Computed values

| Compound | Space group | Case | Functional | Remark | Result |
|---|---|---|---|---|---|
| MoGeHf | I4mm, No. 107 | - | MACE-MPA-0 (machine-learned potential) | - | lowest zone-center optical phonon frequency (negative if imaginary) 115.4 cm⁻¹ |
| tungsten diselenide | - | two-dimensional crystal | r2SCAN | - | lowest zone-center optical phonon frequency (negative if imaginary) 173.2 cm⁻¹ |
| Sn₂GeSiO₈ | Cmmm, No. 65 | - | SevenNet-l3i5+D3(BJ) (machine-learned potential) | - | lowest zone-center optical phonon frequency (negative if imaginary) 119.8 cm⁻¹ |
| NbWTe₄ | - | two-dimensional crystal, ε_biax = +3% in plane | PET-OMat-S (machine-learned potential) | - | lowest zone-center optical phonon frequency (negative if imaginary) 64.23 cm⁻¹ |
| TaVN₂ | Imm2, No. 44 | - | PET-OMAD-S (machine-learned potential) | - | lowest zone-center optical phonon frequency (negative if imaginary) 163.9 cm⁻¹ |
| yttrium orthoaluminate | R-3c, No. 167 | under biaxial strain of +1.5% in the (0001) plane | PBEsol | doubtful | lowest zone-center optical phonon frequency (negative if imaginary) 49.75 cm⁻¹ |
| Ag₃NbS₄ | P-43m, No. 215 | - | PBE | - | lowest zone-center optical phonon frequency (negative if imaginary) 45.81 cm⁻¹; mean clamped-ion dielectric constant 4.881; long-wavelength index of refraction (isotropic average) 2.209; birefringence Δn (ne − no) 0.000 |
| MgZn4S5 | R3m | -1.5% biaxial strain in the (0001) plane | r2SCAN | - | lowest zone-center optical phonon frequency (negative if imaginary) 43.87 cm⁻¹; mean clamped-ion dielectric constant 5.066; long-wavelength index of refraction (isotropic average) 2.251; birefringence Δn (ne − no) 0.006 |